formula & symmetry & functional & remark & twist rate of the spin spiral [° per nm] & modulation period of the spiral spin structure [Å] & spin-spiral turn angle between the closest neighbors that turn, measured from collinear alignment [degrees] \\
\hline
MnAs2O6 & P-31m & r²SCAN & with a gain too small to trust & 520 & 7 & 68 \\
Al$_{2}$VO$_{4}$ & P2$_{1}$/m, #11 & r2SCAN+U & - & 175 & 21 & 25 \\
Cu2Mg3MnV4O16 & C2/m & r2SCAN+U & with a gain too small to trust & 165 & 22 & 49 \\
Mg11Ni2Mn7Ge10O40 & R-3m & r2SCAN+U & - & 476 & 8 & 77 \\
K3Mg3Mn2Zn7SbP8 & Cm & r²SCAN & - & 360 & 10 & 73 \\
FeRu$_{5}$Al$_{4}$ & P4/mmm, #123 & r²SCAN & - & 338 & 11 & 71 \\
KMo$_{3}$O$_{8}$ & C2/c, #15 & r2SCAN+U & with a gain too small to trust & 166 & 22 & 85 \\
Ge$_{2}$TcO$_{6}$ & P$\bar{3}$1m, #162 & r²SCAN & with a gain too small to trust & 607 & 6 & 27 \\